Calculated properties

PBEsol run on a 3-atom Pt cluster on TiN(111), with a full layer of NH in the places of the next N, lowest form found, unreacted with the surface (remark: the same calculation in r2SCAN+rVV10 missed its lab check; rests on an intact structure that is metastable against reacting with the surface; an idealized termination) finished: Eb = [n E_adatom/slab − E_cluster/slab − (n − 1) E_slab]/n = 1.14 eV, adatom detachment energy (one atom, final state an isolated adatom) = 2.10 eV, energy per atom relative to the bulk metal = 2.63 eV